DFT results

Crystal; Space group; System; Method; Surface energy [J/m2]
Ti2NbBi(212) surface; No. 131; -; r²SCAN; 1.49
Sc3RuSi3(103) surface; No. 62; -; r²SCAN; 1.66
SrSn3Se4(21-31) surface; No. 160; -; r²SCAN; 0.24
Ta2Be; I4/mcm; (211) surface; r²SCAN; 2.90
Hf4NbC4(001) surface; No. 87; -; r²SCAN; 1.87
V5Ru2Os(314) surface; No. 139; -; r2SCAN+rVV10; 3.59
Hf2Zn3(111) surface; No. 63; -; r²SCAN; 1.75
Ag2ZnSiTe4(101) surface; No. 82; -; r2SCAN+rVV10; 0.41
Sn3WO6(111) surface; No. 15; -; r2SCAN+rVV10; 0.25
Ho3Co2Al5; P4/mbm; (100) surface; r²SCAN; 1.51
Tb7Cu2Te2(010) surface; No. 44; -; r²SCAN; 0.86
Ba2PdGa7(101) surface; No. 115; -; r²SCAN; 0.86
MnCo8(100) surface; No. 139; -; r²SCAN; 2.54
Nb3Fe20B6; Fm-3m; (111) surface; r²SCAN; 2.44
AlTi2O5(023) surface; No. 63; -; r²SCAN; 0.95
nickel orthovanadate (Ni3V2O8); No. 64; (110) face; r²SCAN; 1.07